First-principles data

r2SCAN+rVV10 predicts that C9H12N2O3 (P-1) has an E above hull of 201 meV per atom, an E_coh of 4.73 eV atom⁻¹ and a mass per unit volume of 1.41 g/cm³.

r2SCAN+rVV10 gives schmitterite (UTeO5) (Pbcm) a me* along c of 4.2 m_e and a me* along b of 18 m_e.

r2SCAN+rVV10 predicts that K3Sc3PaS8 (R-3m) has a calculated smallest direct band-gap energy Eg,dir of 0.14 eV and a calculated E_gap with SO coupling of 0.00 eV.

r2SCAN meta-GGA gives Zr2CoSi (P21/m) a volume per atom of 17 A^3/atom.

r2SCAN meta-GGA gives Ag2S2O7 (P-1) a VB1–VB2 splitting of 0.01 eV.

r2SCAN+rVV10 gives K2LiScCl6 (P21/c) an electron DOS mass mde of 9.3 m_e, a conduction band effective density of states Nc at 300 K of 7.1e+20 cm⁻³, an energy separation to the next conduction band of 0.00 eV, a hole effective mass mp* of 3.1 m_e, a hole density-of-states effective mass of 8.1 m_e and a VB effective density of states at 300 K of 5.8e+20 cm⁻³.

r2SCAN meta-GGA gives CrUSe3 (Pnma) a shear modulus of elasticity of 32.6 GPa, a Young's modulus of 85.0 GPa, a Poisson ratio of 0.30, a mass per unit volume of 7.70 g/cm³, a bulk modulus B of 69.6 GPa and a universal anisotropy factor AU of 0.39.

r2SCAN meta-GGA gives Ti2PSe (R3m) a lightness (L*) of 71, a redness (a*) of 4, a color parameter b* of 8 and a CIELAB chroma C* of 9.

r2SCAN+rVV10 shifted to the HSE06 gap predicts that Tl2SmTbS4 (P2/m) has a RI (long-wavelength limit) of 2.59, an electronic dielectric constant of 6.68, a real part of the complex refractive index at 589 nm of 2.77, a Δn(λ → ∞) of 0.059, a 589 nm birefringence of 0.074 and a direct optical absorption onset E_onset at 1 μm⁻¹ of 3.12 eV.

r2SCAN meta-GGA predicts that Mg3Sc4S8 (C2/m) has a Sc–S nearest-neighbor distance of 2.57 angstrom and a Mg–S nearest-neighbor distance of 2.58 angstrom.

HSE06 hybrid DFT predicts that MgZn(SO4)2 (P21/c) has a calculated E_gap of 6.9 eV.

HSE06 hybrid DFT gives NaAgPbCl4 (Imma) a calculated E_gap of 4.2 eV.